Task: estimate the r2SCAN result for MnNiSn [F-43m].
Answer: near-Fermi-level density of states (DOS, window half-width ≈ 0.2 eV) 0.600 states/eV per atom, Fermi velocity averaged over the Fermi surface 5.731 10⁵ m/s, spin polarization near E$_F$ -16.77 %, isotropic shear modulus μ (Hill approximation) 45.30 GPa, isotropic Young's modulus in the Voigt–Reuss–Hill (VRH) scheme 118.4 GPa and elastic tensor component C$_{11}$ 163.0 GPa

Q: What does r2SCAN give for WIrCo$_2$ [No. 63] (under biaxial strain of -0.8% in the (010) plane)?
A: The near-Fermi-level density of states (DOS, window half-width ≈ 0.2 eV) is 0.484 states/eV per atom, the spin polarization near E$_F$ is 9.07 % and the highest spin magnetic moment among all atomic sites is 0.889 μ_B.